Calculated properties

We ran HSE06+D3 on orthorhombic antimony triselenide and found that its calculated least direct gap is 0.99 eV, its calculated band gap with spin-orbit coupling is 0.89 eV, its density is 5.88 g/cm³ and its energy above competing phases is 25 meV/atom. In experiments on it, the smallest direct gap is 1.17 eV (orthorhombic, 298 K), the band gap is 1.2 eV (300 K) and the density is 5.81 g/cm³ (300 K).

When La3InO6 in No. 206 is calculated with r2SCAN, the calculated least direct gap is 2.35 eV.